Computed values

ordered Mg0.5Zn0.5Se (space group P-4m2), chlorine at an interstitial site (Cl_i), atomically ordered alloy | r²SCAN+rVV10 | Bader charge of the Cl atom (defect charge -1) -0.86 e